crystal, system, method, remark, surface energy [J/m2]
FeB-type ZrGe(0 1 0) surface, film thickness 7.9 Å, AM05, doubtful: it includes the strain energy of another functional's geometry, 1.68